DFT results

| compound | system | functional | remark | result |
|---|---|---|---|---|
| a-InGaO (In:Ga = 1:2) | In atom (bonded to 6 O; to 5 O without the defect; 3.20 Å from the defect) at an O vacancy (charge +2; the missing O was bonded to 2 In and 1 Ga; nearest metals Ga at 2.0 Å, In at 2.1 Å, In at 2.5 Å, In at 3.0 Å and In at 3.2 Å) | LAK on r2SCAN geometries | such values missed their lab check, which had only other elements; a learned potential made the glass | QCC C_Q for In-115 176 MHz |
| Si–O bond breaking by H2PO4⁻(aq) in the Si(OH)3-OB(OH)2 cluster model of borosilicate glass | 3 additional explicit water molecules, 1 M etchant, associative mechanism | r2SCAN-D4/SMD//B3LYP-D4 | this method missed its lab check | relative Gibbs energy of the pre-reactive complex (25 °C, separated reactants as zero) -8.8 kJ mol⁻¹; ΔG_TS1 relative to the sum of the isolated reactants (Si–O bond making, T = 25 °C) 19.7 kJ mol⁻¹; relative Gibbs energy of the intermediate adduct (25 °C, separated reactants taken as zero) 16.4 kJ mol⁻¹; G(TS2) − G(separated reactants) for Si–O bond breaking with H transfer at 25 °C 41.8 kJ mol⁻¹; relative Gibbs energy of the post-reaction complex (25 °C, separated reactants as zero) -4.1 kJ mol⁻¹ |
| a single W adatom on Si(111), with one F on each top Si atom | - | GGA-PBEsol | the same calculation in r2SCAN+rVV10 missed its lab check on metal adatoms; the adatom is metastable, as it's lower once it enters or rearranges the surface; an idealized termination | adatom adsorption energy E_ads (gas-phase atom as zero, negative if bound) -4.679 eV |
| uncoated rutile-phase TiO2(110) | ordered monolayer of the phosphonic acid C4H11O3P (R-PO(OH)2 → RPO3H* + H*, R = butyl, H* on a surface anion) | rev-vdW-DF2 | this kind of calculation missed its lab check; sensitive to the slab's thickness; at one density or more, not every molecule is bonded to the surface; at one density or more, protons moved, so the layer isn't quite the equation's product | optimal packing density among 2.61, 3.49 and 5.23 (lowest energy per molecule) 2.61 molecules/nm² |